DFT results

Formula; Symmetry; Case; measured; Functional; net spin moment [Bohr magnetons per atom]
Ni3Pt; Pmmm, orthorhombic; uniaxially strained by +1.6% along [010]; unstrained Ni0.75Pt0.25 (alloy): saturation moment per atom 0.44 μB; WC; 0.6